Calculated properties

Pb$_{3}$SiO (Pm$\bar{3}$m) | r²SCAN | ΔE$_{f}$: -0.05 eV per atom
MnAu5 (Pmmn), spins ferromagnetic | r²SCAN | magnetic moment: 0.75 μ_B/atom
Pb$_{4}$SSe$_{3}$ (C2/m) | M06-SX | calculated VBM–CBM gap: 0.91 eV
ZnCu$_{2}$AgSc$_{4}$ (R$\bar{3}$m) | GGA-PBEsol | bulk modulus B: 93 GPa